{"formula": "intermetallic Rh2NiAl(110) slab", "sg": "Fm-3m, #225", "case": "8.3 Å slab", "xc": "DFT (LDA)", "remark": "doubtful: it includes the strain energy of another functional's geometry", "γ_surf [J m-2]": 2.51}
{"formula": "La4SSe5", "sg": "Immm", "case": "neutral La vacancy (next to 6 Se), 30-atom cell", "xc": "B1WC", "calculated largest spacing between adjacent energy levels near the Fermi level [eV]": 1.013, "calculated energy separation between the highest filled and lowest empty states [eV]": 0.000}
{"formula": "Hf6FeGe2", "sg": "P31m", "case": "neutral Fe-on-Ge antisite, 27-atom cell, from the pure elements", "xc": "DFT (PBEsol)", "formation energy [eV]": 2.16}
{"formula": "Ba2Sr2TiCoO8", "sg": "Amm2", "xc": "DFT (PBEsol)", "heat of formation [eV/atom]": -2.63}
{"formula": "intermetallic Mg2PdBi", "sg": "P4/mmm, #123", "case": "neutral Pd-site vacancy, simulation box of 32 atoms", "xc": "r2SCAN+SOC", "DOS near EF (about ±0.4 eV) [states/eV per atom]": 0.343}
{"formula": "K2IrCl2Br4", "sg": "C2/m", "case": "(001) surface, 5.8 Å film", "xc": "hybrid DFT (HSE06)", "max. atomic spin moment ms [Bohr magnetons]": 0.675}
{"formula": "hexagonal TaB2(10-11) slab", "case": "4.1 Å slab", "xc": "PET-OMat-S (machine-learned potential)", "γ_surf [J m-2]": 1.97}
{"formula": "YB6", "sg": "Pm-3m", "case": "Sb substituting for Y, 1 in 8", "xc": "r2SCAN+rVV10", "DOS near EF (about ±0.4 eV) [states/eV per atom]": 0.188}
{"formula": "ordered Mg0.75Cd0.25O", "sg": "Pmn2_1, #31", "case": "Mg-site Sb (site 1 of 2), 1/12 substitution", "xc": "PET-OMat-S+D3(BJ) (machine-learned potential)", "substitution energy E_sub [eV]": 4.76}
{"formula": "intermetallic Sr4Mg3", "sg": "I4/mmm, #139", "xc": "DFT (PBEsol)", "heat of formation [eV/atom]": -0.02}
{"formula": "intermetallic Pt4Ag(10-11) slab", "sg": "R-3m, #166", "case": "9.5 Å slab", "xc": "EAM (force field)", "γ_surf [J m-2]": 2.18}
{"formula": "Hg2Zn4S3Se3", "sg": "P1", "case": "Bi substituting for S (site 2 of 3), 1 in 6", "xc": "DFT (r2SCAN)", "unit cell dimension a [Å]": 3.944, "unit cell dimension b [Å]": 6.719, "c [Å]": 10.98, "⟨dNN⟩ (dopant site, 4-fold coordination) [Å]": 2.712, "atomic volume change ΔΩ/Ω0 [%]": 3.348}
{"formula": "CdHg2Te3", "sg": "Cmc21", "xc": "DFT (r2SCAN)", "crystallographic density Dx [g/cm^3]": 6.989, "mean nearest-neighbour distance [Å]": 2.842, "unit cell dimension a [Å]": 13.91, "unit cell dimension b [Å]": 8.034, "c [Å]": 7.621, "average nearest-neighbor distance around Cd (CN = 4) [Å]": 2.842}
{"formula": "cesium nickel hydride (Cs2NiH4)", "sg": "I4/mmm, #139", "case": "(100) slab, 6.1 Å slab", "xc": "DFT (r2SCAN)", "conduction band minimum below the vacuum level [eV]": 1.07}
{"formula": "intermetallic Ta4Nb4Mo", "sg": "I4/mmm, #139", "xc": "DFT (PBEsol)", "DOS near EF (about ±0.2 eV) [states/eV per atom]": 1.214, "shear modulus (VRH average) [GPa]": 50.21, "Hill-averaged Young's modulus [GPa]": 139.2, "c11 [GPa]": 301.7, "c12 [GPa]": 155.8, "c13 [GPa]": 151.6}
{"formula": "Ba2GeO2Te2(010) slab", "sg": "P2_1/m, #11", "case": "12.8 Å slab", "xc": "DFT (PBEsol)", "conduction band minimum below the vacuum level [eV]": 3.69}